DFT results

With r2SCAN+rVV10, we obtain for Sr2AgSb (Amm2) a fraction of incident sunlight absorbed by an opaque specimen of 62 %, a luminous transmittance of a 10 nm thick film of 43 %, a hyperbolic bandwidth of 0.00 eV and an absorptive part ε$_2$ of the interband dielectric function averaged from 800 to 2500 nm of 9.2.